Calculated properties

At the r2SCAN level, Gd2Ru3Al in P63/mmc shows a density of 9.80 g/cm³, an energy above competing phases of -19 meV/atom, a cohesive energy of 5.52 eV/atom and a states at Fermi level of 0.60 per eV per atom.
At the r2SCAN level, Bi1 Te1 Ti3 in P21/m, no. 11 shows a shear modulus of 36 GPa and a Young's modulus of 91 GPa.
According to r2SCAN, wurtzite cadmium selenide in P63mc, no. 186 has an electronic permittivity by r2SCAN of 6.37. When CdSe (P63mc) is measured, the electronic permittivity is 6.1.
At the r2SCAN+rVV10 level, Al2 Be1 N4 Si1 in I-42m, no. 121 shows a calculated Kane energy of the transition across the least direct gap of 0.00 eV.
According to r2SCAN+U, As6 Mn1 Ni2 O24 Ti3 in R3, no. 146 has a free path beyond which half of the heat is carried at 300 K by the Boltzmann equation in r2SCAN+U of 20.0 nm and a share of the heat-carrying phonons' scattering that is by four-phonon collisions at 300 K by the Boltzmann equation in r2SCAN+U of 21.2 %.
According to r2SCANh, chalcopyrite-type CuPN2 (remark: without LO-TO splitting) has a highest zone-center phonon frequency of 1049 cm-1.
At the Boltzmann equation in r2SCAN+U level, Mg1 Ni1 O2 in P4/mmm, no. 123 shows a share of the lattice thermal conductivity that is tunnelling between modes at 300 K by the Boltzmann equation in r2SCAN+U of 0.56 % and a mean width of the phonons, as a share of their frequency, at 300 K by the Boltzmann equation in r2SCAN+U of 1.00 %.
At the HSE06, on the structure from r2SCAN+U level, Li1 O6 V3 in R3, no. 146 shows an electronic permittivity of 5.92.
According to r2SCAN+rVV10, Hg3GeI2 in Cmce has a formation energy of -0.14 eV/atom.
According to r2SCAN, a Ge1 La1 O6 Sb1(11-22) slab in P312, no. 149 has a surface energy of 1.16 J/m2.
According to r2SCAN, Al1 O4 Zn3 in I-42m, no. 121 has a density of 5.05 g/cm³, an energy above competing phases of 198 meV/atom, a cohesive energy of 4.29 eV/atom and a states at Fermi level of 0.10 per eV per atom.
According to r2SCAN, the (110) surface of alpha-ZnP2O6 in C2/c has an ionization energy of 8.19 eV.